Simulation summary

crystal & case & method & remark & result \\
\hline
Cr adatom on monolayer 1H-MoS2 (free-standing, one S vacancy in the upper face) under 2% biaxial tension & at the saddle point for penetration through the sheet & r²SCAN+rVV10 & the top is a crossing of two electronic states & deformation energy, E_def, of the 2D sheet 4.36 eV \\
one Ar atom on free-standing monolayer 1H-MoSe2 with O in place of one Se of the upper face & at the transition state for passing through & r²SCAN+rVV10 & bonds of the sheet break open; new bonds form within the sheet & membrane deformation energy 6.40 eV; M_tot (spin) 2 μB \\